Q: What does ωB97M-V//ωB97X-D3(BJ) give for the gas-phase dissociative electron attachment e⁻ + SrMe2 → SrMe + CH3⁻ (remark: not checked against measurements)?
A: The thermochemical reaction threshold ΔE(0 K) is 2.05 eV.

Q: What does PBE0-D3(BJ)//ωB97X-D3(BJ) give for the CClI + I⁻ channel of DEA to gaseous CClI₂ (remark: not checked against measurements)?
A: The thermochemical reaction threshold ΔE(0 K) is -0.97 eV.